First-principles data

| crystal | space group | method | F$_{vib}$(50 K) [meV/atom] | F$_{vib}$(100 K) [meV/atom] | F$_{vib}$(200 K) [meV/atom] | F$_{vib}$(298 K) [meV/atom] | F$_{vib}$(600 K) [meV/atom] | F$_{vib}$(1000 K) [meV/atom] |
|---|---|---|---|---|---|---|---|---|
| isokite (CaMgPO$_4$F) | - | DFT-r2SCAN | 83 | 81 | 74 | 59 | -17 | -172 |
| brownmillerite In$_2$Sr$_2$O$_5$ | Ima2, no. 46 | DFT-r2SCAN | 50 | 48 | 34 | 12 | -95 | -295 |
| WAlCa$_2$O$_6$ | P2$_1$/c, no. 14 | r²SCAN+U | 69 | 68 | 60 | 45 | -36 | -199 |
| WScN$_3$ | R3c, no. 161 | DFT-r2SCAN | 73 | 72 | 64 | 49 | -32 | -194 |
| iron vanadate-II | - | r²SCAN+U | 75 | 74 | 66 | 52 | -27 | -186 |
| Tl$_2$PtC$_4$N$_4$ | P2$_1$/c, no. 14 | DFT-r2SCAN | 85 | 80 | 60 | 32 | -89 | -302 |
| ZrMgBa$_2$Se$_5$ | Cmc2$_1$, no. 36 | r²SCAN+rVV10 | 24 | 18 | -6 | -42 | -196 | -460 |
| FeNi$_2$AsO$_6$ | R3, no. 146 | r²SCAN+U | 72 | 72 | 65 | 52 | -22 | -176 |
| MnAlCrO4 | Imma | r²SCAN+U | 78 | 77 | 72 | 60 | -9 | -155 |
| AgCr2Te4 | Fd-3m | r²SCAN+rVV10 | 24 | 18 | -6 | -42 | -196 | -460 |
| olivine InLiGeO$_4$ | - | DFT-r2SCAN | 69 | 67 | 59 | 43 | -42 | -209 |
| Mg$_3$V$_2$O$_8$ (magnesium orthovanadate) | Cmce, no. 64 | DFT-r2SCAN | 78 | 78 | 72 | 59 | -14 | -164 |